[HSE06] CuAu-ordered GaAlAs₂ (space group P4̄m2), Te-on-As substitution (Te_As), chemically ordered alloy (remark: this method missed its lab check): most positive stable charge state = 1 e, lowest stable charge state q = 0.00 e
[HSE06] HfAuGa (space group P6̄m2), cell and coordinates from the r²SCAN meta-GGA: ρ₀λ product along a (constant mean free path approximation) = 42.5 ×10⁻¹⁶ Ω m², ρ₀λ product along c (constant mean free path approximation) = 43.8 ×10⁻¹⁶ Ω m², product of bulk resistivity and electron mean free path ρ0λ (constant λ, conductivity averaged over directions) = 42.9 ×10⁻¹⁶ Ω m²
[HSE06] near-interfacial V_O in model 2 of an amorphous SiO₂/InGaZnO₄ bilayer, both layers amorphous, at a depth of 0.5 Å in amorphous SiO₂ from interface 2, with 1 Si and 2 Zn nearest neighbors, EF = E_VBM of a-InGaZnO₄, relative to molecular O₂ (remark: one site in one model; includes a wider rearrangement of the stack; not checked against measurements): formation energy of the defect with charge q = 0 = 4.67 eV
[LAK on r2SCAN geometries] amorphous mixed oxide of indium, gallium and zinc in the atomic proportions 5:1:3, O atom (bonded to 2 In and 1 Zn; 3.10 Å from the defect) at interstitial H (charge -1; as H on metal; nearest metals In at 1.9 Å, In at 2.1 Å, Ga at 2.2 Å, Zn at 3.0 Å and Zn at 3.1 Å) (remark: such values missed their lab check; a learned potential made the glass; usually not the lowest form at this charge): C_Q(¹⁷O) = 4.16 MHz
[LDA] t-phase ZrO₂ (P42/nmc) with 12.5% La (cation-site basis) and 3.12% compensating O vacancies (O-site basis), fully relaxed, single Zr₂₈La₄O₆₂ SQS (remark: not checked against measurements): pseudocubic lattice parameter, shortest axis = 5.103 Å, second-longest pseudocubic lattice parameter = 5.108 Å, longest pseudocubic lattice constant = 5.139 Å
[r2SCAN+rVV10] otherwise H-covered 4H-SiC(000-1) with bilayer steps, reaction SiH2(g) → SiH2* (addition to dangling bonds; the Si atom bridges the two sites) at two neighbouring atoms of a step's edge (bare Si and bare Si), 2.62 nm² cell (remark: a structure isn't fully relaxed; its electronic state is in doubt): ΔE_ZPE of the product state, referenced to the separated reactants = 0.18 eV
[DD-PBE0] Cl_i defect in amorphous In-Ga-Zn oxide, cation ratio In:Ga:Zn = 4:2:3, at a site where it rests at charge -1 as a chloride ion, with Cl bonded to Zn at 2.25 Å, In at 2.73 Å, Zn at 2.74 Å, Fermi level at the conduction band minimum, against ½Cl2 (remark: a learned potential made the glass; not checked against measurements; one site in one model): formation energy at charge -1 = -0.68 eV
[r2SCAN] monoclinic HfO2 (space group P21/c), Fe on Hf's site, net spin 5 μB at charge -1 and 4 μB at charge -2 (remark: such barriers missed their lab check, and real ones can be far lower): classical electron trapping barrier from configuration-coordinate potential energy curves, defect charge -1 before capture = 0.14 eV, activation barrier for capture of an electron at charge -1, Marcus model = 0.13 eV